DFT results

amorphous In-Ga-O with In:Ga = 1:2, Ga atom (bonded to 5 O at 1.89 to 1.99 Å), defect-free, quenched sample 2 / LAK on r2SCAN geometries (remark: such values missed their lab check; a learned potential made the glass) / quadrupole coupling C_Q of ⁷¹Ga -17.0 MHz
amorphous oxide with a metal composition of In:Ga:Zn = 2:2:1, Zn atom (bonded to 4 O at 1.93 to 2.09 Å), defect-free, quenched sample 7 / HSE06 on r2SCAN geometries (remark: such values missed their lab check; a learned potential made the glass) / quadrupole coupling C_Q of ⁶⁷Zn -19.4 MHz
4H-silicon carbide, (B<sub>Si</sub> + O<sub>i</sub>) complex, 4H polytype, charge -1, on the Si site with 4 C at 1.89 to 1.90 Å, atom: O with 1 C at 1.42 Å and 1 B at 1.43 Å, part of the defect / r2SCAN / Bader charge of O (ground state) -1.41 e
ferroelectric orthorhombic (Pca2_1) Hf<sub>0.5</sub>Zr<sub>0.5</sub>O<sub>2</sub>(111) sandwiched between short-circuited Ni(111) electrodes, 6 cation planes thick, ordered alloy, fcc Ni strained to fit the film, abrupt single-domain model, polarization counted from cubic fluorite / LDA on r2SCAN+rVV10 geometries (remark: the same calculation in HSE06 missed its lab check) / electron barrier (interface that the polarization points away from) 1.44 eV / electron barrier (interface that the polarization points toward) 1.47 eV / hole barrier (interface that the polarization points away from) 2.53 eV / hole barrier (interface that the polarization points toward) 2.50 eV
Zr single atom on suspended monolayer h-BN with a single V_B defect, where it lands, in a periodic sheet of 71 atoms / HSE06+rVV10 on r2SCAN+rVV10 geometries / highest filled level relative to the vacuum (on the atom's side) -3.65 eV / lowest empty level relative to the vacuum (on the atom's side) -1.87 eV
gallium nitride, As<sub>N</sub>, charge +1, spin 1/2, about C1 symmetry, nucleus: Ga with 4 N at 1.96 to 1.97 Å, 3.27 Å from the atom with the most spin / HSE06 (remark: the sign means little, as η is near 1) / quadrupole coupling eQVzz/h of ⁶⁹Ga -3.77 MHz / field-gradient asymmetry η 0.96
hydroxylated monoclinic HfO2(-111), with 2.3 terminal OH and 2.3 bridging OH per nm², O atom (bonded to C, and to Hf of the surface) of intact adsorbed butanal, coverage 0.76 per nm² / PBEsol ΔSCF on r2SCAN+rVV10 geometries (remark: not checked against measurements; a bond of the surface opens) / core-level O 1s binding-energy shift (relative to O bonded to C in gaseous butanal) -2.54 eV
dissociation of ScF<sub>3</sub>⁻ into ScF<sub>2</sub>⁻ and F in the gas phase / ωB97M-V//ωB97X-D3(BJ) (remark: not checked against measurements) / dissociation energy at 0 K 6.58 eV
low-density a-InGaZnO<sub>4</sub> (ρ = 5.53 g/cm³), O atom (neighbours Ga at 1.92 Å (which has 4 O), Zn at 1.97 Å (4 O), Zn at 2.01 Å (4 O), In at 2.26 Å (6 O); 2.45 Å from the defect) at an O vacancy holding one H (charge -1; as H on metal; the missing O was bonded to 1 In and 2 Zn; nearest metals Zn at 1.2 Å, In at 1.9 Å, Zn at 2.1 Å, Ga at 3.1 Å and Zn at 3.7 Å) / LAK on r2SCAN geometries (remark: such values missed their lab check; a learned potential made the glass; metals trap two of the electrons, and in HSE06 such forms are almost never as stable as charge +1; includes a lasting rearrangement of the glass) / quadrupole coupling C_Q of ¹⁷O 2.48 MHz / field-gradient asymmetry η 0.30
the reactant complex of the gas-phase protolysis NbF5 + H2O2 → Nb(OOH)F4 + HF, singlet / PBE0-D3(BJ)//ωB97X-D3(BJ) (remark: not checked against measurements) / enthalpy at 298 K relative to the separated reactants -64.6 kJ/mol
aluminum arsenide, Ga<sub>Al</sub>, neutral, 1e20 defects/cm³ / PBEsol (partly with r2SCAN force constants) + T-matrix and Boltzmann transport (remark: the same calculation in r2SCAN missed its lab check) / lattice thermal conductivity at 300 K (with only the defect's mass change) 51.3 W/(m K) / lattice thermal conductivity at 300 K (with only the defect's force-constant change) 69.3 W/(m K)
hexagonal aluminum nitride [P6<sub>3</sub>mc], wurtzite structure, in shear on (0001) along [2-1-10], other stresses relaxed / RPBE (remark: not checked against measurements) / engineering shear strain at the peak stress 26.3 %